Computed values

Calculations on the titanium chromium aluminum carbide Ti$_{2}$Cr$_{4}$Al$_{3}$C$_{3}$ (C2/c) with DFT-r2SCAN yield a mean Bader charge (Ti) of 1.46 e, a mean Bader charge (Cr) of 0.62 e, a mean Bader charge (Al) of -0.13 e and a mean Bader charge (C) of -1.67 e.
Calculations on the niobium iridium indium antimonide Nb$_{2}$Ir$_{2}$InSb (I$\bar{4}$2d) with DFT-r2SCAN yield a mean Bader charge (Nb) of 1.40 e, a mean Bader charge (Ir) of -1.68 e, a mean Bader charge (In) of 0.35 e and a mean Bader charge (Sb) of 0.21 e.
With DFT-r2SCAN, we obtain for cubic perovskite BaPaO$_{3}$ a mean Bader charge (Ba) of 1.57 e, a mean Bader charge (Pa) of 2.59 e and a mean Bader charge (O) of -1.39 e.
With r2SCAN+rVV10, we obtain for RbSn2Cl5 (I4/mcm) a mean Bader charge (Rb) of 0.87 e, a mean Bader charge (Sn) of 1.32 e and a mean Bader charge (Cl) of -0.70 e.
With r2SCAN+U, we obtain for RbMn2PuI8 (P-3) a mean Bader charge (Rb) of 0.90 e, a mean Bader charge (Mn) of 1.17 e, a mean Bader charge (Pu) of 1.80 e and a mean Bader charge (I) of -0.63 e.
With DFT-r2SCAN, we obtain for Ba5PtAu2O (Cmc21) a mean Bader charge (Ba) of 1.20 e, a mean Bader charge (Pt) of -1.67 e, a mean Bader charge (Au) of -1.45 e and a mean Bader charge (O) of -1.45 e.
Calculations on the iron arsenide Fe$_{8}$As (I4/mmm) with DFT-r2SCAN yield a mean Bader charge (Fe) of 0.09 e and a mean Bader charge (As) of -0.73 e.
Calculations on RbHSO$_{4}$ (P2$_{1}$/c) with DFT-r2SCAN yield a mean Bader charge (Rb) of 0.92 e, a mean Bader charge (H) of 0.66 e, a mean Bader charge (S) of 4.04 e and a mean Bader charge (O) of -1.40 e.
Calculations on C$_{22}$H$_{46}$N$_{6}$S$_{2}$ (P$\bar{1}$) with r2SCAN+rVV10 yield a mean Bader charge (C) of 0.25 e, a mean Bader charge (H) of 0.05 e, a mean Bader charge (N) of -1.23 e and a mean Bader charge (S) of -0.16 e.
Calculations on the Sr-Pd-Ag compound Sr$_{8}$PdAg$_{2}$ (C2/m) with DFT-r2SCAN yield a mean Bader charge (Sr) of 0.93 e, a mean Bader charge (Pd) of -2.72 e and a mean Bader charge (Ag) of -2.37 e.
With DFT-r2SCAN, we obtain for La5Al2Sb (I4/mcm) a mean Bader charge (La) of 0.97 e, a mean Bader charge (Al) of -1.50 e and a mean Bader charge (Sb) of -1.84 e.
With DFT-r2SCAN, we obtain for the La-Rh-Cu-Zn compound LaRhCuZn (R3m) a mean Bader charge (La) of 1.45 e, a mean Bader charge (Rh) of -1.09 e, a mean Bader charge (Cu) of -0.41 e and a mean Bader charge (Zn) of 0.05 e.